Simulation summary

## gaseous TiCl3(dmp), name: trichloro(3-dimethylaminopropyl)titanium
binary-encounter-Bethe (BEB) theory on Hartree-Fock orbitals with an ωB97M-V threshold results
remark: not checked against measurements
electron-impact ionization rate coefficient (Maxwellian electrons, kT = 2 eV): 4.3e-16 m³/s
electron-impact ionization rate coefficient (Maxwellian electrons, kT = 3 eV): 4.1e-15 m³/s
electron-impact ionization rate coefficient (Maxwellian electrons, kT = 5 eV): 3e-14 m³/s
electron-impact ionization rate coefficient (Maxwellian electrons, kT = 10 eV): 1.7e-13 m³/s

## gaseous ZrCp(OH), name: (cyclopentadienyl)(hydroxo)zirconium
binary-encounter-Bethe (BEB) theory on G0W0 levels//ωB97X-D3(BJ) results
remark: not checked against measurements
electron-impact ionization rate coefficient (Maxwellian electrons, kT = 2 eV): 2.7e-15 m³/s
electron-impact ionization rate coefficient (Maxwellian electrons, kT = 3 eV): 1.2e-14 m³/s
electron-impact ionization rate coefficient (Maxwellian electrons, kT = 5 eV): 4.7e-14 m³/s
electron-impact ionization rate coefficient (Maxwellian electrons, kT = 10 eV): 1.8e-13 m³/s

## gaseous MnH(CO)5, name: pentacarbonylhydridomanganese
binary-encounter-Bethe (BEB) theory on G0W0 levels//ωB97X-D3(BJ) results
remark: not checked against measurements
electron-impact ionization rate coefficient (Maxwellian electrons, kT = 2 eV): 3.8e-16 m³/s
electron-impact ionization rate coefficient (Maxwellian electrons, kT = 3 eV): 2.8e-15 m³/s
electron-impact ionization rate coefficient (Maxwellian electrons, kT = 5 eV): 1.8e-14 m³/s
electron-impact ionization rate coefficient (Maxwellian electrons, kT = 10 eV): 1.1e-13 m³/s

## gaseous Ru(NMe2), name: (dimethylamido)ruthenium
binary-encounter-Bethe (BEB) theory on Hartree-Fock orbitals with an ωB97M-V threshold results
remark: not checked against measurements; its ionization threshold is unsure
electron-impact ionization rate coefficient (Maxwellian electrons, kT = 2 eV): 1.4e-15 m³/s
electron-impact ionization rate coefficient (Maxwellian electrons, kT = 3 eV): 7.1e-15 m³/s
electron-impact ionization rate coefficient (Maxwellian electrons, kT = 5 eV): 3.2e-14 m³/s